First-principles data

r2SCAN+rVV10 run on As1 Ba1 N1 (C2/m) finished: spectral position of the reflectivity minimum = 590 nm, reflectivity at the bottom of the spectral dip = 16 %
r2SCAN+U run on La1 Mn2 O7 Sr2 (I4mm) finished: N(EF) = 0.078 per eV per atom
r2SCAN meta-GGA run on Cu2 H1 O5 V1 (P2₁2₁2₁) finished: energy above the convex hull = 0.0 meV atom⁻¹, E_coh = 4.72 eV/atom, mass per unit volume = 4.45 g cm⁻³
r2SCAN meta-GGA run on C4 O1 Sc8 (R-3m) finished: reflectivity for light of wavelength 450 nm = 32 %, reflectivity for light of wavelength 550 nm = 35 %, reflectivity for light of wavelength 633 nm = 44 %, reflectivity for light of wavelength 650 nm = 45 %
r2SCAN+U+rVV10 run on NiTeO4 (P2/m) finished: 46 component of the elastic stiffness tensor in Voigt notation = -36.0 GPa
r2SCAN meta-GGA run on K2CdZn2S4 (C2/m) finished: number of electrons in occupied 3p states per K atom = 6.0, occupied K 3p band center relative to the valence band maximum = -13.66 eV, number of electrons in occupied 4d states per Cd atom = 10, occupied Cd 4d band center relative to the valence band maximum = -7.92 eV, number of electrons in occupied 3d states per Zn atom = 10, occupied Zn 3d band center relative to the valence band maximum = -6.44 eV
r2SCAN with spin–orbit coupling run on Ba5 F2 N4 Ti1 (Amm2) finished: valence-band spin splitting = 9 meV, valence-band spin-splitting coefficient α = 0.07 eV Å, SOC-induced conduction-band spin splitting = 0.00 meV
r2SCAN meta-GGA run on Be1 Na3 O3 (P2₁/c) finished: hole effective mass along the c axis = 11 m_e, hole effective mass along b = 12 m_e
r2SCAN meta-GGA run on Co2 Ga3 (P-3m1) finished: principal EFG component Vzz at the Co site = 0.43 ×10²¹ V/m², asymmetry parameter η of the Co EFG tensor = 0.00, abs(CQ) for Co = 4.34 MHz, maximum cobalt nuclear quadrupole resonance (NQR) frequency = 0.930 MHz
r2SCAN+rVV10 run on Cl8 Fr1 Pd2 (P2/m) finished: N(EF) = 0.10 per eV per atom
r2SCAN meta-GGA run on Mg2Ti3O8 (C2/m) finished: avg. Bader vol. (Mg) = 5.2 Å^3, avg. Bader vol. (Ti) = 6.7 Å^3, avg. Bader vol. (O) = 13.8 Å^3
r2SCAN meta-GGA run on As3 C3 Ti4 V2 (C2/c) finished: principal EFG component Vzz at the V site = 1.42 ×10²¹ V/m², asymmetry parameter η of the V EFG tensor = 0.76, abs(CQ) for V = 1.78 MHz, maximum vanadium nuclear quadrupole resonance (NQR) frequency = 0.358 MHz
r2SCAN meta-GGA run on Co5 Ga1 Ti4 (P4/mmm) finished: ρλ along the worst axis = 23.5 ×10⁻¹⁶ Ω m², spin polarization of the current = 61 %
r2SCAN meta-GGA run on Ag1 F6 Pb1 Rh1 (P4₂nm) finished: calculated minimum vertical band gap in the presence of SOC = 1.83 eV
r2SCAN meta-GGA run on Au5 H2 Rb7 (Immm) finished: unscreened intraband plasma energy = 2.04 eV, lowest unscreened intraband plasma energy over electric-field directions = 1.18 eV, lowest plasmon energy = 1.69 eV, width of the transparent region above the plasmon frequency = 0.00 eV, solar absorptivity of the opaque material = 69 %, visible transmittance T_vis at a film thickness of 10 nm = 94 %
r2SCAN+rVV10 run on C₁₀H₈FNO₂S (P-1) finished: energy above the convex hull = 372 meV atom⁻¹, E_coh = 4.95 eV/atom, mass per unit volume = 1.62 g cm⁻³
r2SCAN meta-GGA run on Au1 Ru3 Y4 (P4/mmm) finished: mean Bader charge on yttrium atoms = 1.56 e, mean Bader charge on ruthenium atoms = -1.58 e, mean Bader charge on gold atoms = -1.51 e
r2SCAN meta-GGA run on Au3 Mg2 Sc2 (R-3m) finished: formation energy = -0.64 eV/atom
r2SCAN meta-GGA run on In2 La2 Ni1 Pt3 (P3m1) finished: 11 component of the elastic stiffness tensor in Voigt notation = 152 GPa, 12 component of the elastic stiffness tensor in Voigt notation = 85.9 GPa, 13 component of the elastic stiffness tensor in Voigt notation = 49.7 GPa, 33 component of the elastic stiffness tensor in Voigt notation = 88.0 GPa, 44 component of the elastic stiffness tensor in Voigt notation = 30.7 GPa, 14 component of the elastic stiffness tensor in Voigt notation = 4.5 GPa
r2SCAN meta-GGA run on Ca1 La5 Mg4 (P4/mmm) finished: bulk modulus = 30 GPa
r2SCAN meta-GGA run on Fe3 Si2 W1 (P4/mmm) finished: density of states at the Fermi energy including spin-orbit interaction = 0.37 per eV per atom, E_coh with spin-orbit coupling = 5.22 eV/atom
HSE06 hybrid DFT run on Fe4 Ge1 Si1 V2 (P4/mmm) finished: calculated bandgap = 0.00 eV
r2SCAN+U run on VOF (Pnma) finished: energy above the convex hull = 31 meV atom⁻¹, mass per unit volume = 4.81 g cm⁻³; vs observed: VOF (rutile, P42/mnm): density = 4.41 g/cm³ (X-ray density, X-ray cell)
r2SCAN+U run on Cl7 K3 U1 (Cm) finished: Nv at 300 K = 9.5e+20 per cm³, splitting between the top valence band and the next same-spin band = 0.07 eV, absolute VBM↑–VBM↓ separation = 0.40 eV
r2SCAN meta-GGA run on Ra2LuIrO6 (Fm-3m) finished: maximum oxygen nuclear quadrupole resonance (NQR) frequency = 1.49 MHz
r2SCAN+U run on Fe3 Ni1 O24 P6 V2 (P1) finished: 24 component of the elastic stiffness tensor in Voigt notation = -18.7 GPa, 25 component of the elastic stiffness tensor in Voigt notation = -3.8 GPa, 26 component of the elastic stiffness tensor in Voigt notation = -20.9 GPa, 34 component of the elastic stiffness tensor in Voigt notation = -14.8 GPa, 35 component of the elastic stiffness tensor in Voigt notation = -22.9 GPa, 36 component of the elastic stiffness tensor in Voigt notation = -9.5 GPa
r2SCAN meta-GGA run on Co1 Si4 (P3₁21) finished: shortest Co–Si distance = 2.30 angstrom
r2SCAN+rVV10 run on Br6 Cs2 Th1 (P-3m1) finished: mean atomic volume = 37.6 Å³ per atom
r2SCAN+U run on Cr1 K1 O7 V2 (P2/c) finished: mean Bader charge on potassium atoms = 0.90 e, mean Bader charge on chromium atoms = 1.91 e, mean Bader charge on vanadium atoms = 2.29 e, mean Bader charge on oxygen atoms = -1.05 e
r2SCAN meta-GGA run on Ca3 Sn2 Zn1 (Pnma) finished: mean Bader charge on calcium atoms = 1.36 e, mean Bader charge on zinc atoms = -0.55 e, mean Bader charge on tin atoms = -1.77 e
r2SCAN meta-GGA run on BaNiNp2S4 (Cmcm) finished: net magnetic moment μ = 1.00 Bohr magnetons per atom
r2SCAN meta-GGA run on Ni2 Ti4 Zn5 (P2/m) finished: nearest-neighbour Ni–Ni distance = 2.48 angstrom, shortest Ni–Zn distance = 2.50 angstrom, nearest-neighbour Zn–Zn distance = 2.50 angstrom, shortest Ti–Ni distance = 2.54 angstrom